DFT results

Crystal  Symmetry  System  Functional  Net magnetic moment [μB per atom]
TiV3O8  P2/m  +1% biaxial strain in the (001) plane, other dimensions held  rSCAN  0.25